First-principles data

Formula	Space group	Functional	Remark	Result
BaLaCuS3	Pnma	DFT-r2SCAN	-	bulk modulus K 65 GPa
GdHf₆TaO₁₆	P1	DFT-r2SCAN	-	formation energy -3.7 eV/atom
Sc3Ir4Hg2	I4/mmm	DFT-r2SCAN	-	volume 17 Å3/atom
Lu₅Cu₄Zr₁₀N₂₀	C2/m	DFT-r2SCAN	the magnetic order is undecided	largest atomic magnetic moment 0.11 μB; absolute DOS spin polarization at EF 52 %
MgScReN₄	Pnma	DFT-r2SCAN	-	net magnetic moment μ 0.0 Bohr magnetons per atom
Ir₅PtIn₃GeS₄	P2	the study of doping limits (r²SCAN, against HSE06's band edges)	-	Fermi-level limit for hole doping, measured upward from the top of the valence band -0.54 eV; n-type doping limit (E_CBM − EF) 0.74 eV
Sc7B2N5H2	R3m	DFT-r2SCAN	-	theoretical density 3.98 g cm⁻³; E_hull (compound itself excluded from the hull) 17 meV/atom; cohesive energy per atom 5.98 eV/atom; DOS at EF 0.18 per eV per atom
(0 0 1)-oriented La₂Ni₂Sn₃Sb surface	Pmma	RPBE	on (001), next to La and Sb	dissociative adsorption barrier of gas-phase H₂ (RPBE) 0.84 eV; RPBE energy of the H₂ dissociation transition state relative to the gas-phase molecule and clean surface 0.84 eV; RPBE dissociative adsorption energy of H₂ (adjacent fragments) 0.77 eV